Simulation summary

formula  system  method  remark  ε(+3/+1) relative to the valence band maximum of bixbyite In2O3 [eV]
In-site Al complexed with added H near the boundary between amorphous Al2O3 and the (001) face of bixbyite In2O3  6.6 Å into the bixbyite In2O3 from interface 1  HISS  one site in one model; its depth differs with its charge; the same calculation in HSE06 missed its lab check  1.25